## ordered Mg0.5Hg0.5S (P3m1), +1.5% uniaxial deformation along [1-100]
PET-OMAD-S (machine-learned potential) results
energy relative to the unstrained structure: 0.746 meV/atom
uniaxial stress (tension positive): 0.670 GPa

## Al2GaScN4 (P3m1), -1% uniaxial deformation along [0001]
mBEEF results
energy relative to the unstrained structure: 0.941 meV/atom
uniaxial stress (tension positive): -2.365 GPa

## Pb2CdS3 (Immm), biaxial ε∥ = -0.8%, (001) plane
r2SCAN meta-GGA results
energy relative to the unstrained structure: 1.086 meV/atom
average in-plane stress (tensile positive): -0.902 GPa

## 2H-MoTe2 (P63/mmc), +2.25% uniaxial strain along [1-100]
r2SCAN+rVV10 results
energy relative to the unstrained structure: 4.407 meV/atom
uniaxial stress (tension positive): 2.494 GPa

## half-Heusler HfPtGe (F-43m), +3.6% uniaxial strain along [001]
DFT (PBEsol) results
energy relative to the unstrained structure: 9.139 meV/atom
uniaxial stress (tension positive): 4.336 GPa

## AlGa3AsSb3 (Pmm2), biaxial ε∥ = +1.2%, (100) plane
SevenNet-0 (machine-learned potential) results
energy relative to the unstrained structure: 1.960 meV/atom
average in-plane stress (tensile positive): 0.918 GPa

## ScAg3As2O8 (C2/m), +1% uniaxial strain along [010]
TM results
energy relative to the unstrained structure: 0.380 meV/atom
uniaxial stress (tension positive): 1.127 GPa

## SnZn4Se5 (Imm2), -0.5% biaxial strain in the (001) plane
PET-OMat-S (machine-learned potential) results
energy relative to the unstrained structure: 0.219 meV/atom
average in-plane stress (tensile positive): -0.268 GPa

## AlAg8 (I4/mmm), biaxial ε∥ = +1.5%, (110) plane
EAM (force field) results
energy relative to the unstrained structure: 1.673 meV/atom
average in-plane stress (tensile positive): 0.986 GPa

## AlGa2InAs4 (Pmm2), biaxial ε∥ = -0.8%, (001) plane
PET-OMAD-S (machine-learned potential) results
energy relative to the unstrained structure: 0.849 meV/atom
average in-plane stress (tensile positive): -0.709 GPa

## BaAg2TiF8 (P2/m), +1.5% biaxial strain in the (100) plane
PBEsol+U results
energy relative to the unstrained structure: 1.961 meV/atom
average in-plane stress (tensile positive): 1.337 GPa

## S (P3221), +3.6% shear strain between [1-100] and [11-20]
PET-OMat-S+D3(BJ) (machine-learned potential) results
energy relative to the unstrained structure: 0.684 meV/atom
shearing stress: 0.257 GPa

## MnSr2O3 (Immm), -1% uniaxial deformation along [010]
rigid-ion Morse (force field) results
remark: doubtful: it relaxed to a cell whose proportions differ from the given one's by over 8%
energy relative to the unstrained structure: 0.731 meV/atom
uniaxial stress (tension positive): -1.506 GPa

## Zn2Mg2S3Se (Pm), -1.6% uniaxial deformation along [010]
PBEsol+D3(BJ) results
energy relative to the unstrained structure: 1.135 meV/atom
uniaxial stress (tension positive): -1.074 GPa

## mercury telluride (HgTe) (F-43m), +2.4% biaxial (001) strain at constant perpendicular cell length
WC results
energy relative to the unstrained structure: 11.14 meV/atom
average in-plane stress (tensile positive): 2.093 GPa

## anatase HfO2 (I41/amd), +2% uniaxial strain along [001], other dimensions held
r2SCAN meta-GGA results
energy relative to the unstrained structure: 3.876 meV/atom
uniaxial stress (tension positive): 4.807 GPa